Within r2SCAN, cubic PmPd$_{2}$Tl in Fm$\bar{3}$m, No. 225 is found to have an atomic volume of 21 Å³/atom.

tetragonal Bi$_{4}$Ta$_{6}$Nb$_{13}$O$_{13}$ in P4mm, No. 99 was studied in r2SCAN, where its atomic volume equals 15 Å³/atom.

Within r2SCAN+U, monoclinic CaGaF$_{5}$ in C2/c, No. 15 (spin-paired calculation) is found to have an atomic volume of 14 Å³/atom.

Ba3Sn2SbO9 in P-3m1 was studied in r2SCAN, where its atomic volume equals 15 Å³/atom.

Ge2Sb2Te3 in R-3m was studied in r2SCAN+rVV10, where its atomic volume equals 28 Å³/atom.

Within rev-vdW-DF2, CsAu3 in R-3m is found to have an atomic volume of 31 Å³/atom.

Within optB86b-vdW, trigonal Si(SO$_{4}$)$_{2}$ in P$\bar{3}$, No. 147 is found to have an atomic volume of 11 Å³/atom.

Within r2SCAN, rhombohedral NaGaSi$_{3}$As$_{2}$ in R3m, No. 160 is found to have an atomic volume of 22 Å³/atom.

triclinic AgInSi$_{2}$AsP$_{3}$ in P1, No. 1 was studied in r2SCAN, where its atomic volume equals 21 Å³/atom.

triclinic Cs$_{3}$NiO$_{3}$ in P$\bar{1}$, No. 2 was studied in r2SCAN+U, where its atomic volume equals 24 Å³/atom.

rhombohedral Ti$_{2}$WB$_{2}$C$_{2}$ in R$\bar{3}$m, No. 166 was studied in r2SCAN, where its atomic volume equals 10 Å³/atom.

rhombohedral Hf$_{3}$TaPbBi$_{3}$ in R3, No. 146 was studied in r2SCAN, where its atomic volume equals 23 Å³/atom.